First-principles data

When Co(0001) with adsorbed H2O is calculated with rev-vdW-DF2 (remark: this method missed its lab check on binding energies), the free energy of adsorption with harmonic vibrational contributions at 200 °C and 10 Pa is 0.61 eV, the free energy of adsorption with harmonic vibrational contributions at 300 °C and 10 Pa is 0.82 eV and the free energy of adsorption with harmonic vibrational contributions at 400 °C and 10 Pa is 1.02 eV.